| formula | space group | system | method | remark | result |
|---|---|---|---|---|---|
| Ge1 O4 Sn1 Zn1 | #51 | - | DFT-PBE | - | formation enthalpy -1.29 eV per atom |
| C5 Nb3 W3 | #8 | (001)-plane biaxial strain: -0.8% | DFT-r2SCAN | - | atomic volume 11.6 A^3/atom |
| Cs2 Cu1 F6 | #225 | (001)-plane biaxial strain: -1.5% | PW91 | - | density of states within about 0.2 eV of the Fermi energy 0.579 states/eV per atom; spin polarization near the Fermi level 99.85 %; highest spin magnetic moment among all atomic sites 0.445 Bohr magnetons; strain energy per atom -0.020 meV atom⁻¹; average in-plane stress (σxx + σyy)/2 (tensile > 0) -0.259 GPa |
| Ge1 Si1 W1 | #12 | - | MACE-MPA-0 (machine-learned potential) | - | bulk modulus K 234 GPa |
| Au1 Mg1 Na4 | #97 | - | DFT-PBEsol | - | formation enthalpy -0.09 eV per atom |
| Bi1 Hf1 K1 O6 Sr1 | #216 | - | SevenNet-0 (machine-learned potential) | - | atomic volume 14.6 A^3/atom |
| Re1 S1 Se1 | #187 | - | DFT (LDA) | without LO-TO splitting | highest Γ-point phonon frequency 353 cm⁻¹ |
| B2 NbRu | Pm-3m | - | rSCAN | - | density of states within about 0.2 eV of the Fermi energy 1.508 states/eV per atom; mean magnitude of the group velocity on the Fermi surface 3.337 10⁵ m/s |
| Al2 Ga1 N3 | #186 | [11̄00]–[0001] shear strain: +3.6% | PBE+D4 | - | hole effective mass (harmonic mean over directions) 0.779 m0 |
| Co1 Ru3 | #44 | -3% [010] uniaxial strain | PET-OMat-S (machine-learned potential) | - | strain energy per atom 16.47 meV atom⁻¹; uniaxial tensile stress (negative in compression) -13.49 GPa |
| Cr2 Mn1 O4 | #216 | constrained to the MnAl₂O₄ lattice | DFT-PBEsol | doubtful | hole effective mass (harmonic mean over directions) 2.719 m0 |
| Al1 As3 Ga4 Sb2 | #8 | - | SevenNet-l3i5 (machine-learned potential) | without LO-TO splitting | highest Γ-point phonon frequency 313 cm⁻¹ |
| Mg1 O4 Zn3 | #156 | (0001)-plane biaxial strain: +2% | PET-OMat-S+D3(BJ) (machine-learned potential) | - | strain energy per atom 5.835 meV atom⁻¹; average in-plane stress (σxx + σyy)/2 (tensile > 0) 3.757 GPa |
| Al1 Ga1 O3 | #221 | - | WC | - | atomic volume 9.6 A^3/atom |
| Cu2 Ge2 Sr1 | #139 | - | DFT (LDA) | - | density of states within about 0.2 eV of the Fermi energy 0.301 states/eV per atom |
| Ga1 Li1 S2 | #160 | - | SevenNet-0 (machine-learned potential) | - | bulk modulus K 28 GPa |